DFT results

Hf<sub>3</sub>Co<sub>2</sub>Zn<sub>3</sub> (space group P31m, No. 157), Ni atom occupying a Co lattice site (Ni<sub>Co</sub>), 1 in 6; DFT-HSE06; electronic density of states near the Fermi level (within about 0.4 eV) 0.487 states/eV per atom